DFT results

Ca2Tl8Pb in P4/mmm, Tl 4f core level, reference: thallium, in space group 194 | r2SCAN | binding energy from the Fermi level: 117.63 eV | binding energy shift: -0.17 eV | initial state part of the shift: -0.03 eV | screening part of the shift: -0.14 eV
ordered NiGe₀.₇₅Si₀.₂₅ in P2₁/m, no. 11, Ge 3d core level, reference: germanium, in space group 227 | r2SCAN | binding energy from the Fermi level: 29.00 eV | binding energy shift: -0.36 eV | initial state part of the shift: 0.00 eV | screening part of the shift: -0.36 eV
CaAu₄Sb₂ in Pnma, no. 62, Sb 3d core level, reference: antimony, in space group 166 | r2SCAN | binding energy from the Fermi level: 527.95 eV | binding energy shift: -0.25 eV | initial state part of the shift: -0.21 eV | screening part of the shift: -0.04 eV
1T-HfTe₂ in P3̄m1, no. 164, Hf 4f core level, reference: hafnium, in space group 194 | r2SCAN | binding energy from the Fermi level: 15.63 eV | binding energy shift: 1.43 eV | initial state part of the shift: 1.39 eV | screening part of the shift: 0.04 eV
ordered TiGe₀.₅Si₁.₅ in C222₁, no. 20, Ge 3d core level, reference: germanium, in space group 227 | r2SCAN | binding energy from the Fermi level: 28.63 eV | binding energy shift: -0.73 eV | initial state part of the shift: -0.40 eV | screening part of the shift: -0.32 eV
CsCl-type RuSi, Ru 3d core level, reference: ruthenium, in space group 194 | r2SCAN | binding energy from the Fermi level: 280.30 eV | binding energy shift: 0.30 eV | initial state part of the shift: -0.05 eV | screening part of the shift: 0.35 eV
Ru₇IrO₁₆ in Immm, no. 71, Ir 4f core level, reference: iridium, in space group 225 | r2SCAN | binding energy from the Fermi level: 61.44 eV | binding energy shift: 0.64 eV | initial state part of the shift: 0.51 eV | screening part of the shift: 0.13 eV
Ba₃Ta₅O₁₅ in P4/mbm, no. 127, Ba 3d core level, reference: barium, in space group 229 | r2SCAN | binding energy from the Fermi level: 781.22 eV | binding energy shift: 0.72 eV | initial state part of the shift: -0.79 eV | screening part of the shift: 1.51 eV